Simulation summary

## monoclinic HfO2 (space group P21/c), N on O's site next to interstitial Cu, charge -1, spin 1/2, on the O site with 4 Hf at a mean 2.20 Å, about C1 symmetry, nucleus: O with 4 Hf at 2.11 to 2.29 Å, 2.87 Å from the atom with the most spin
PBEsol on HSE06 geometries results
remark: this charge is never the stable one
isotropic ¹⁷O hyperfine constant A_iso: -10.1 MHz
anisotropic part b of the ¹⁷O hyperfine interaction (A∥ = a_iso + 2b): -7.18 MHz
¹⁷O CQ: -0.40 MHz
spin-up minus spin-down electron count in the atom's Voronoi cell: 0.063 electrons

## monoclinic zirconium oxide (space group P2_1/c, no. 14), Sc_Zr–C_O complex, charge +1, spin 1, on the O site with 3 Zr at a mean 2.09 Å, about C1 symmetry, nucleus: O with 1 Sc at 2.19 Å and 3 Zr at 2.19 to 2.24 Å, 2.68 Å from the atom with the most spin
HSE06 results
isotropic ¹⁷O hyperfine constant A_iso: -8.09 MHz
anisotropic part b of the ¹⁷O hyperfine interaction (A∥ = a_iso + 2b): -2.44 MHz
¹⁷O CQ: -0.67 MHz
EFG asymmetry (Vxx − Vyy)/Vzz: 0.89
spin-up minus spin-down electron count in the atom's Voronoi cell: 0.040 electrons
s contribution to the site's PAW-sphere spin magnetisation: 0.002 electrons

## sapphire (aluminium oxide), Rh_i defect, charge 0, spin 1/2, about C1 symmetry, nucleus: O with 4 Al at 1.91 to 2.06 Å and 1 Rh at 2.26 Å, 2.26 Å from the atom with the most spin
r2SCAN on HSE06 geometries results
remark: in a test radical the isotropic part was over 25% off the all-electron value
isotropic ¹⁷O hyperfine constant A_iso: -62.4 MHz
anisotropic part b of the ¹⁷O hyperfine interaction (A∥ = a_iso + 2b): -9.66 MHz